Calculated properties

[DFT-r2SCAN] Gd2Sc2Ga2O (I4/mmm, no. 139): electrons per atom (filled shells, Ga 4s) = 1.2, band centre from the Fermi level (filled shells, Ga 4s) = -6.11 eV, electrons per atom (filled shells, Ga 4p) = 2.6, band centre from the Fermi level (filled shells, Ga 4p) = -1.38 eV, electrons per atom (filled shells, O 2p) = 4.9, band centre from the Fermi level (filled shells, O 2p) = -6.25 eV
[DFT-r2SCAN] Sc2MoRh5B2 (P4/mbm): electrons per atom (filled shells, B 2p) = 2.5, band centre from the Fermi level (filled shells, B 2p) = -4.79 eV